monoclinic Sr<sub>2</sub>CaIrO<sub>6</sub> [P2<sub>1</sub>/c], evaluated at temperature T = 300 K
functional: DFT (r2SCAN)
cubic force at classical thermal amplitudes (% of harmonic): 16
Γ<sub>4ph</sub> as a percentage of Γ<sub>total</sub> for heat-carrying phonons: 10
coherence contribution to lattice thermal conductivity in percent: 10

α-titanium nitride iodide [Pmmn], evaluated at temperature T = 600 K
functional: r2SCAN+rVV10
cubic force at classical thermal amplitudes (% of harmonic): 21
Γ<sub>4ph</sub> as a percentage of Γ<sub>total</sub> for heat-carrying phonons: 16
coherence contribution to lattice thermal conductivity in percent: 4